Simulation summary

r2SCAN meta-GGA run on Mo2C (Pbcn), Hf migration by the vacancy mechanism, on Mo's site, paired with a vacancy of Mo, axes a < c < b, rich limits set by the pure elements or spontaneous vacancies, ignoring other compounds (remark: this method missed its lab check; diffusion in real samples may be far faster) finished: activation energy of diffusion with equilibrium vacancies (Mo-rich) = 5.08 eV, activation energy of diffusion with equilibrium vacancies (C-rich) = 4.82 eV
r²SCAN+rVV10//rev-vdW-DF2 run on CH3CH2OH* dissociation to CH3CHOH* + H* on PF3/Mo(110) with 3.6 PF3 species/nm², slab area 1.12 × 10⁻¹⁴ cm² per cell (remark: the same calculation in rev-vdW-DF2 missed its lab check on clean surfaces' barriers) finished: activation barrier from the adsorbed reactant = 0.73 eV, reverse activation barrier from the separately adsorbed products = 1.33 eV, energy of the transition state less that on the clean surface, both relative to the gas = -0.17 eV